Simulation summary

Task: estimate the RPBE result for the (110) facet of Heusler DyPd2Sn.
Answer: RPBE-calculated oxygen adsorption energy ΔE_O* -1.46 eV, E_ads of CO (RPBE) -1.04 eV and relative adsorption energy Ead(O) − Ead(CO) at the RPBE level -0.422 eV

Task: estimate the r2SCAN result for the (100) facet of La1 Ni1 O6 Ru1 Sr1 (#7) (remark: may be polar).
Answer: E_surf 1.4 J/m2